Computed values

| formula | symmetry | functional | bulk modulus B [GPa] |
|---|---|---|---|
| AgHg2LuSe2S2 | Cm | PBEsol | 31 |